We ran PBEsol ΔSCF on r2SCAN+rVV10 geometries on a surface W atom (bonded to 10 W, and to Br of the adsorbate; level with the adsorbate-free surface's top heavy atom; one of 2 alike) beside reacted HBr (split into Br (on W) and H (on W)) on pristine tungsten (110) substrate (adsorption density 0.88 nm⁻²) (remark: its lab check passed, but had no case like this; other products may be lower) and found that its tungsten 4f7/2 electron binding energy below the Fermi level after calibration against a single experimental peak is 31.23 eV and its W 4f7/2 relative binding energy (substrate line set to zero) is -0.16 eV.